{"formula": "potassium ruthenium oxide (KRuO3)", "sg": "No. 166", "case": "(10-11)-oriented surface, 17.9 Å thick film", "xc": "PBEsol", "surface energy [J/m2]": 0.5}
{"formula": "Pt4AuCu", "sg": "P4/mmm", "case": "(110) surface, 5.9 Å film", "xc": "HSE06", "remark": "doubtful: it includes the strain energy of another functional's geometry", "surface energy [J/m2]": 1.8}